Simulation summary

According to optB88-vdW//rev-vdW-DF2, the reaction Al(N(CH3)2)(acac)* → Al(acac)* + N(CH3)2* on Al-terminated NiAl(100) (acac: acetylacetonate) (remark: the same calculation in rev-vdW-DF2 missed its lab check) has an Ea from the adsorbed reactant of 0.90 eV. At the r2SCAN level, an O atom (bonded to 3 In and 1 Ga; 2.61 Å from the defect) at interstitial H (charge +1; as a hydroxyl; nearest metals Zn at 2.4 Å, Zn at 2.5 Å, In at 2.6 Å, Ga at 2.6 Å and Ga at 2.8 Å) in amorphous multicomponent oxide with In, Ga and Zn cations in a mole ratio of 4:1:1 (remark: not checked against measurements; a learned potential made the glass; without the cell's charged background, about 0.2 eV higher per unit of positive charge; with the core hole its sign may differ) shows an initial-state O 1s core-level shift (CLS) from the mean O binding energy in the defect-free film of 0.58 eV and a change in the atom's initial-state O 1s binding energy on introducing the defect of 0.09 eV. At the r2SCAN+rVV10 on rescaled rev-vdW-DF2 geometries level, Rh in place of one Ru atom 0.8 Å below the stepped Ru(10-15) surface (remark: the same calculation in rev-vdW-DF2 missed its lab check on pure metals) shows a substitutional energy of Rh at the Ru site (μ_Rh and μ_Ru from the pure solids) of -0.22 eV and an impurity segregation energy, E(this site) − E(same site type 3.9 Å deep) of -0.20 eV. According to HSE06 on r2SCAN geometries, a Ga atom (with a share of the trapped electrons; neighbours O at 1.93, 1.94, 2.02 and 2.04 Å; nearest metal In at 2.80 Å; 3.29 Å from the defect) at interstitial H (charge -1; as a hydroxyl; nearest metals Ga at 2.5 Å, In at 2.7 Å, In at 2.8 Å, In at 3.0 Å and In at 3.1 Å) in amorphous In-Ga-O with In:Ga = 2:1 (remark: such values missed their lab check; a learned potential made the glass; it may ionize in a larger cell; metals trap two of the electrons, and in HSE06 such forms are almost never as stable as charge +1; includes a lasting rearrangement of the glass; the sign means little, as η is near 1) has a ⁷¹Ga quadrupole coupling C_Q (eQV_zz/h) of -10.1 MHz and an EFG asymmetry parameter η of 0.78. At the binary-encounter-Bethe (BEB) theory on G0W0 levels//ωB97X-D3(BJ) level, gaseous Mo(cod)(CO)3 (name: tricarbonyl(1,5-cyclooctadiene)molybdenum) (remark: not checked against measurements) shows a total cross section for ionization by electron impact at 8 eV of 0.464 Å², a total cross section for ionization by electron impact at 10 eV of 1.78 Å², a total cross section for ionization by electron impact at 12 eV of 3.45 Å², a total cross section for ionization by electron impact at 15 eV of 6.86 Å², a total cross section for ionization by electron impact at 20 eV of 14.6 Å² and a total cross section for ionization by electron impact at 30 eV of 25.9 Å². At the HSE06 ΔSCF on r2SCAN+rVV10 geometries level, a surface Zr atom (bonded to 6 O, and to O of the adsorbate; 1.1 Å below the adsorbate-free surface's top heavy atom) beside the adsorbed product of the step O-Hf(NEtMe)3* + H2O → O-Hf(NEtMe)2(OH)* + HNEtMe (earlier: Hf(NEtMe)4 binds at O-H and loses NEtMe as HNEtMe) on surface-hydroxylated m-ZrO2(001) (7.5 OH_br/nm²) (at a coverage of 0.93/nm²) (remark: its lab check passed, but had no case like this; the product may have lower forms; less sure for a transition metal in a compound) shows a ΔBE(Zr 3d5/2) vs. the substrate peak of -0.09 eV. According to PBEsol on HSE06 geometries, Zr on Hf's site next to interstitial O in HfO2 (Pca21) (charge +1, spin 1/2, about C1 symmetry, nucleus: Hf with 7 O at 2.03 to 2.25 Å, 4.56 Å from the atom with the most spin) (remark: this charge is never the stable one; the electron may be partly the host's own; the isotropic part lacks core polarization) has a ¹⁷⁷Hf Fermi contact hyperfine interaction of 7.69 MHz and a ¹⁷⁷Hf anisotropic hyperfine parameter b (A∥ = a + 2b) of 1.34 MHz. At the harmonic transition-state theory on RPBE//rev-vdW-DF2 level, CNH(ads) → CN(ads) + H(ads) on NiSi(111) with mixed Ni/Si termination shows a log10 of the reverse rate coefficient in s⁻¹ per surface site at 300 °C, for unit coverages of the reacting species of 1.8. At the HSE06 level, a nearest-neighbor Si_Al–Hf_Al pair in corundum (Al2O3) (charge +1, spin 1/2, about C3 symmetry, nucleus: Si with 3 O at 1.68 Å, part of the defect and with the most spin) (remark: this charge is never the stable one) shows an atomic spin population (Voronoi partitioning) of 0.421 electrons, a s-projected spin magnetization within the atom's PAW sphere of 0.140 electrons, a l = 1 component of the spin population in the atom's PAW sphere of 0.136 electrons and a d-projected spin magnetization within the atom's PAW sphere of 0.016 electrons. According to optB88-vdW//rev-vdW-DF2, the conversion of adsorbed CH3C(O)O and adsorbed oxygen into adsorbed CH2C(O)O and adsorbed OH on Rh(100) (remark: the same calculation in rev-vdW-DF2 missed its lab check) has an Ea relative to separately adsorbed reactants of 1.02 eV. According to r2SCAN, an In atom (with a share of the trapped electrons; neighbours O at 2.12, 2.13, 2.25, 2.28 and 2.37 Å; nearest metal In at 2.80 Å; 2.38 Å from the defect) at an O vacancy with one H 3.0 Å away (charge -1; as H on metal; the missing O was bonded to 2 In and 1 Zn; the metals nearest to the vacant site are In at 1.4 Å, In at 2.4 Å, Zn at 2.6 Å, Ga at 3.1 Å and In at 3.7 Å) in a-InGaZnO4 (low density, 4.75 g/cc) (remark: not checked against measurements; a learned potential made the glass; metals trap two of the electrons, and in HSE06 such forms are almost never as stable as charge +1; without the cell's charged background, about 0.2 eV higher per unit of positive charge; with the core hole its sign may differ) has an initial-state In 1s core-level shift (CLS) from the mean In binding energy in the defect-free film of 0.21 eV and a change in the atom's initial-state In 1s binding energy on introducing the defect of -0.01 eV. According to RPBE on rescaled rev-vdW-DF2 geometries, outward diffusion of N at the Nb(110) surface (1.6 N atoms/nm², from its most stable site up to 2.15 Å deep to that on the surface) (remark: the same calculation in rev-vdW-DF2 missed its lab check) has an effective barrier for the overall process, ZPE not included of 0.73 eV. According to r2SCAN with HSE06 band edges + a polaron self-interaction correction, Sr_Zr in ordered Hf0.5Zr0.5O2 (Cmmm, No. 65) has a zero-phonon line (ZPL) for electron capture at q = -1 of 4.48 eV, a Franck–Condon shift for electron capture at charge -1 of 1.32 eV, an average vibrational quantum for electron capture by a centre of charge -1 of 51 meV, a lower bound on the Huang–Rhys factor S for electron capture in charge state -1 of 26.1, a classical energy barrier to non-radiative electron capture by the defect in charge state -1 of 1.90 eV and a photoluminescence linewidth at room temperature for recombination of a conduction-band electron with the defect in charge state -1 of 0.70 eV. At the HSE06 on r2SCAN geometries level, a Zn atom (neighbours O at 1.88, 2.05, 2.07 and 2.41 Å; H at 1.80 Å; nearest metal In at 2.83 Å; 1.8 Å from the defect) at an O vacancy holding one H (charge -1; as H on metal; the missing O was bonded to 1 Ga and 2 Zn; nearest metals Zn at 1.6 Å, Ga at 1.6 Å, Zn at 2.6 Å, Zn at 2.7 Å and Zn at 3.4 Å) in amorphous multicomponent oxide with In, Ga and Zn cations in a mole ratio of 2:1:1 (remark: such values missed their lab check; a learned potential made the glass; it may ionize in a larger cell; metals trap two of the electrons, and in HSE06 such forms are almost never as stable as charge +1) shows a ⁶⁷Zn quadrupole coupling constant (C_Q) of 32.5 MHz and an EFG asymmetry parameter η of 0.46. According to r2SCAN+rVV10, (Ca, Hf) co-doped layered hexagonal GaN with 16.7% Ca and 16.7% Hf on the cation sites, layers held flat (0% biaxial strain relative to the wurtzite phase's (0001) plane, one Ga32Ca8Hf8N48 SQS cell) (remark: not checked against measurements) has an a-axis lattice constant of 3.348 Å and a lattice constant c of 5.008 Å. According to RPBE//rev-vdW-DF2, CCHC(CC)CC* → CCHCCC* + C2* on Al/Ru-terminated RuAl(110) (remark: not checked against measurements) has an energy of reaction with all species adsorbed separately of 0.27 eV.